Simulation summary

Calculations on CoIrRu (P3m1) (uniaxial [11$\bar{2}$0] strain of +2%) with AM05 yield a net magnetic moment μ of 0.00 μB/atom.
Calculations on Ni$_2$PdFe (R3m) with WC yield a net magnetic moment μ of 1.06 μB/atom.
With WC, we obtain for CrWO$_6$ (P4/mmm) (-2% isotropic strain within the (001) plane) a net magnetic moment μ of 0.02 μB/atom.
With GGA-PBEsol, we obtain for Sn$_2$CoAg$_5$ (Pmm2) (P = 2.5 GPa) a net magnetic moment μ of 0.15 μB/atom.
As measured, unstrained Co0.25Ni0.75 (alloy, Fm-3m) has a saturation moment per atom of 0.89 μB. With r²SCAN, we obtain for Ni$_3$Co (Cmmm) (-1% isotropic strain within the (001) plane) a net magnetic moment μ of 1.00 μB/atom.
Calculations on spinel Ni$_2$GeO$_4$ (+1.5% isotropic strain within the (001) plane) with PBEsol+U yield a net magnetic moment μ of 0.57 μB/atom.
Calculations on NiCo$_2$Rh (Pmm2) (uniaxial [010] strain of -2.4%) with GGA-PBEsol yield a net magnetic moment μ of 1.21 μB/atom.
Calculations on V$_4$CaO$_9$ (P4/n) with r²SCAN yield a net magnetic moment μ of 0.28 μB/atom.